{"compound": "Si5Sn", "space_group": "P3m1", "system": "[0001], [11-20] shear strain component = +1.2%", "method": "PET-MAD-S 1.6 (machine-learned potential)", "remark": "without LO-TO splitting", "highest-frequency Γ mode without LO–TO splitting [cm^-1]": 494}
{"compound": "PdAg7", "space_group": "Pmm2", "method": "EAM (force field)", "remark": "without LO-TO splitting", "highest-frequency Γ mode without LO–TO splitting [cm^-1]": 174}